Simulation summary

NiPtAu₂ (P4mm)
functional: r2SCAN meta-GGA
maximum local spin magnetic moment μ_spin within a sphere: 0.95 μB